Compound  Symmetry  Case  Functional  Density of states within about 0.2 eV of the Fermi level [states/eV per atom]  Mean Fermi velocity [10⁵ m/s]  Energy relative to the unstrained cell [meV/atom]  Mean in-plane stress, positive in tension [GPa]
cubic Mn2CoSn  F-43m  -1% biaxial strain in the (111) plane  r2SCAN  0.288  6.222  2.404  -2.588